First-principles data

compound	system	method	remark	stable charge state at the VBM of amorphous InGaZnO4 [e]	most stable charge state when EF lies at the CBM of a-InGaZnO4 [e]
V_O–NH complex near the a-SiO2/a-InGaZnO4 interface (model 2)	6.6 angstroms inside the InGaZnO4 (amorphous) from interface 1	r2SCAN meta-GGA	one site in one model; shallow levels aren't counted; the passivant doesn't stay bonded at the defect	1	0.00